α-cristobalite SiO2(101) surface with 4.9 Si-H groups per nm², RuO4 adsorbed, in-plane cell area 1.63 nm² by r2SCAN+rVV10 (remark: a lower, reacted state exists) → shortest distance from the molecule's Ru to the surface's O 3.31 Å, total Bader charge of the adsorbed molecule -0.03 e
disordered RuO2 on Ru(0001) with an OH density of 3.8 nm⁻² (ruthenium native-oxide model), tricarbonyl(trimethylenemethane)ruthenium adsorbed on a full inhibitor layer of pyridine (bound by pyridine → pyridine*; 1.9 per nm²), less one molecule per cell,, in-plane cell area 1.57 nm² by r2SCAN+rVV10 (remark: one patch of a glass that a learned potential made) → shortest distance from the molecule's Ru to the surface's O 2.18 Å, shortest distance from the molecule's C to the surface's Ru 2.13 Å, z(Ru, precursor) − z(top heavy atom, undisturbed layer) -2.6 Å, total Bader charge of the adsorbed molecule 0.50 e